{"compound": "α-Ta", "system": "substitutional rhenium impurity, 1/32 substitution", "method": "HSE06", "remark": "doubtful: it includes the strain energy of another functional's geometry", "substitution energy [eV]": -1.30}